Within r2SCAN, HfZr5N3 in Cmmm, #65 is found to have an energy of formation of -1.4 eV per atom.
YSc2MgGa4 in R-3m, #166 was studied in r2SCAN, where its energy of formation equals -0.5 eV per atom.
Within r2SCAN, CaAgAu2 in Cmcm, #63 is found to have an energy of formation of -0.5 eV per atom.
Within r2SCAN+rVV10, YZnInTe3 in Pnma, #62 is found to have an energy of formation of -0.9 eV per atom.
Rh2InGa2 in P4/mbm, #127 was studied in r2SCAN, where its energy of formation equals -0.5 eV per atom.
Within r2SCAN, Mo5Cr3 in Cmmm, #65 is found to have an energy of formation of 0.2 eV per atom.
TaCuAl2 in P4/mmm, #123 was studied in r2SCAN, where its energy of formation equals -0.3 eV per atom.
Within r2SCAN, Hf2Ti4Ga3C3 in C2/c, #15 is found to have an energy of formation of -0.9 eV per atom.
CsCr3S3 in P63/m was studied in r2SCAN, where its energy of formation equals -1.0 eV per atom.
Bi3O2(PO4)2 in P-1, #2 was studied in r2SCAN, where its energy of formation equals -1.8 eV per atom.
LuH2Br in R-3m, #166 was studied in r2SCAN+rVV10, where its energy of formation equals -1.2 eV per atom.
RbBiTi2O6 in C2/c, #15 was studied in r2SCAN, where its energy of formation equals -2.6 eV per atom.